## GaSbO4 in F-43m
MS-B86bl results
remark: doubtful
harmonic mean of the directional hole effective masses: 2.661 m_0

## SrCaO2 in R-3m
DFT-PBEsol results
harmonic mean of the directional hole effective masses: 0.822 m_0
modulus of rigidity (Hill average): 66.78 GPa
polycrystalline Young's modulus (Hill): 164.8 GPa
c11: 187.3 GPa
c12: 59.33 GPa